Computed values

GFN1-xTB (tight binding) gives trigonal Ti6O (space group P-31c, no. 163) ((0001) biaxial strain, ε∥ = +2%, ε⊥ = 0) an E(ε) − E(0) of 16.81 meV/atom and an average in-plane stress (σxx + σyy)/2 (tensile > 0) of 6.595 GPa.
PET-OMat-S (machine-learned potential) predicts that hexagonal Co3Mo3Nb (space group P-6m2, no. 187) (uniaxial strain ε = -0.75% along [11-20]) has an E(ε) − E(0) of 0.784 meV/atom and an axial stress under uniaxial loading (tensile positive) of -2.443 GPa.
MACE-MPA-0+D3(BJ) (machine-learned potential) predicts that NpO2F2 (space group R-3m) (+3% uniaxial strain along [11-20]) has an E(ε) − E(0) of 2.984 meV/atom and an axial stress under uniaxial loading (tensile positive) of 2.396 GPa.
DFT (PBEsol) gives tetragonal BiSn3Cu4Ba2 (space group P-4m2, no. 115) (-1% (100) biaxial strain) an E(ε) − E(0) of 1.561 meV/atom and an average in-plane stress (σxx + σyy)/2 (tensile > 0) of -1.046 GPa.
PET-MAD-S 1.6 (machine-learned potential) predicts that tetragonal silver thiophosphate (space group I-42m, no. 121) ((001) biaxial strain, ε∥ = -3%, ε⊥ = 0) has an E(ε) − E(0) of 16.09 meV/atom and an average in-plane stress (σxx + σyy)/2 (tensile > 0) of -4.214 GPa.
DFT (PBEsol) predicts that rhombohedral AlGa3N3P (space group R3m, no. 160) (-0.5% (0001) biaxial strain) has an E(ε) − E(0) of 0.743 meV/atom and an average in-plane stress (σxx + σyy)/2 (tensile > 0) of -1.729 GPa.
GFN1-xTB (tight binding) gives spinel zinc gallate (space group Fd-3m, no. 227) (+1% (001) biaxial strain) an E(ε) − E(0) of 0.707 meV/atom and an average in-plane stress (σxx + σyy)/2 (tensile > 0) of 0.944 GPa.
EAM (force field) predicts that CuMo8 (space group I4/mmm) (+1.5% uniaxial strain along [110], other dimensions held) has an E(ε) − E(0) of 3.861 meV/atom and an axial stress under uniaxial loading (tensile positive) of 5.295 GPa.
PET-OMAD-S (machine-learned potential) gives rutile-type ruthenium dioxide (-0.5% (110) biaxial strain) an E(ε) − E(0) of 1.138 meV/atom and an average in-plane stress (σxx + σyy)/2 (tensile > 0) of -3.517 GPa.
MACE-MPA-0 (machine-learned potential) predicts that antiperovskite SnBa3O (space group Pm-3m, no. 221) (uniaxial strain ε = -3% along [001]) has an E(ε) − E(0) of 6.416 meV/atom and an axial stress under uniaxial loading (tensile positive) of -2.124 GPa.
hybrid DFT (HSE06) gives orthorhombic GaIn3As4 (space group Amm2, no. 38) (+4.5% (001) biaxial strain) an E(ε) − E(0) of 35.56 meV/atom and an average in-plane stress (σxx + σyy)/2 (tensile > 0) of 3.762 GPa.
PBEsol+D3(BJ) predicts that InGeP (space group P3m1) (+1.5% biaxial strain in the (0001) plane) has an E(ε) − E(0) of 4.666 meV/atom and an average in-plane stress (σxx + σyy)/2 (tensile > 0) of 2.073 GPa.
rVV10 gives C4H10Cl2N10Zn (space group C2/c) (+3.6% biaxial strain in the (001) plane) an E(ε) − E(0) of 2.107 meV/atom and an average in-plane stress (σxx + σyy)/2 (tensile > 0) of 0.757 GPa.
DFT (PBEsol) gives Ba3SrMg2Si4O14 (space group Cm) (+1% uniaxial strain along [010]) an E(ε) − E(0) of 0.517 meV/atom and an axial stress under uniaxial loading (tensile positive) of 1.222 GPa.
DFT (PBEsol) predicts that rhombohedral Ag3KRb2Sb2 (space group R-3m, no. 166) (-2% (10-10) biaxial strain) has an E(ε) − E(0) of 2.540 meV/atom and an average in-plane stress (σxx + σyy)/2 (tensile > 0) of -0.629 GPa.
DFT (r2SCAN) gives tetragonal MgCaRb2Sb2 (space group P-4m2, no. 115) (+1% [001] uniaxial strain, lateral dimensions fixed) an E(ε) − E(0) of 0.336 meV/atom and an axial stress under uniaxial loading (tensile positive) of 0.307 GPa.
hybrid DFT (HSE06) gives tetragonal Ga3Zn4CuY2 (space group P-4m2, no. 115) (-1% (100) biaxial strain) an E(ε) − E(0) of 2.093 meV/atom and an average in-plane stress (σxx + σyy)/2 (tensile > 0) of -1.827 GPa.
DFT (PBEsol) predicts that trigonal Sn4Si3Ge (space group P3m1, no. 156) (-0.75% (0001) biaxial strain) has an E(ε) − E(0) of 1.514 meV/atom and an average in-plane stress (σxx + σyy)/2 (tensile > 0) of -1.081 GPa.
DFT (r2SCAN) gives trigonal Hg6Mg2S5Se3 (space group P3m1, no. 156) (+2.4% (11-20) biaxial strain) an E(ε) − E(0) of 6.653 meV/atom and an average in-plane stress (σxx + σyy)/2 (tensile > 0) of 1.754 GPa.
DFT (PBEsol) gives SrSi2-type barium disilicide ((001) biaxial strain, ε∥ = +2.4%, ε⊥ = 0) an E(ε) − E(0) of 11.06 meV/atom and an average in-plane stress (σxx + σyy)/2 (tensile > 0) of 2.812 GPa.
rVV10 predicts that triclinic C10H6Cl2N2O4 (space group P-1, no. 2) (-1% (001) biaxial strain) has an E(ε) − E(0) of 0.188 meV/atom and an average in-plane stress (σxx + σyy)/2 (tensile > 0) of -0.292 GPa.
rev-vdW-DF2 gives InGa3Tl4Se8 (space group P3m1) (+0.5% biaxial strain in the (0001) plane) an E(ε) − E(0) of 0.263 meV/atom and an average in-plane stress (σxx + σyy)/2 (tensile > 0) of 0.341 GPa.
DFT (r2SCAN) predicts that Fe3Ir (space group P63/mmc) (+3% biaxial strain in the (0001) plane, other dimensions held) (remark: doubtful) has an E(ε) − E(0) of 44.50 meV/atom.
EAM (force field) gives orthorhombic NiCo4 (space group Immm, no. 71) (-0.8% (100) biaxial strain) an E(ε) − E(0) of 1.574 meV/atom and an average in-plane stress (σxx + σyy)/2 (tensile > 0) of -2.645 GPa.
DFT (r2SCAN) predicts that brookite (titanium dioxide) ([001], [010] shear strain component = +3.38%) has an E(ε) − E(0) of 3.762 meV/atom and a τ of 3.290 GPa.
r²SCAN+D3(BJ) gives monoclinic Ga2SeS (space group Cm, no. 8) (uniaxial strain ε = -3% along [100]) an E(ε) − E(0) of 4.019 meV/atom and an axial stress under uniaxial loading (tensile positive) of -1.938 GPa.
HISS gives orthorhombic Ni5Co7 (space group Pmm2, no. 25) (uniaxial strain ε = +1% along [001]) (remark: doubtful) an E(ε) − E(0) of -31.55 meV/atom and an axial stress under uniaxial loading (tensile positive) of 2.153 GPa.
DFT (r2SCAN) gives corundum-type Ta2Mg4O9 (space group P-3c1, no. 165) (+0.75% (0001) biaxial strain) an E(ε) − E(0) of 1.200 meV/atom and an average in-plane stress (σxx + σyy)/2 (tensile > 0) of 2.724 GPa.
PET-OMat-S (machine-learned potential) predicts that BaSrCl4 (space group P4/mmm) (+2.4% biaxial strain in the (110) plane) has an E(ε) − E(0) of 7.034 meV/atom and an average in-plane stress (σxx + σyy)/2 (tensile > 0) of 1.442 GPa.
PET-OMat-S (machine-learned potential) predicts that brownmillerite barium indate (+1% (001) biaxial strain) has an E(ε) − E(0) of 1.830 meV/atom and an average in-plane stress (σxx + σyy)/2 (tensile > 0) of 1.632 GPa.
SevenNet-l3i5 (machine-learned potential) predicts that cubic Co5Zr (space group F-43m, no. 216) (uniaxial strain ε = -2.4% along [111]) has an E(ε) − E(0) of 4.268 meV/atom and an axial stress under uniaxial loading (tensile positive) of -4.578 GPa.
rigid-ion Morse (force field) gives pseudobrookite magnesium dititanate (-0.8% (010) biaxial strain) an E(ε) − E(0) of 1.587 meV/atom and an average in-plane stress (σxx + σyy)/2 (tensile > 0) of -2.765 GPa.